Calculated properties

According to DFT-r2SCAN, a Ga atom (bonded to 4 O; to 5 O without the defect; 2.32 Å from the defect) at an O vacancy (charge +2; the missing O was bonded to 2 In and 2 Ga; nearest metals Ga at 2.3 Å, In at 2.4 Å, Ga at 2.4 Å, In at 2.4 Å and Ga at 3.3 Å) in amorphous InGaO_x (In/Ga = 1/2) (remark: not checked against measurements; a learned potential made the glass; without the cell's charged background, about 0.2 eV higher per unit of positive charge; with the core hole its sign may differ) has a Ga 1s binding energy shift in the initial-state approximation, relative to the Ga mean in the pristine film of -0.12 eV and a Ga 1s BE shift (initial state only, same atom, defective minus pristine) of 0.01 eV.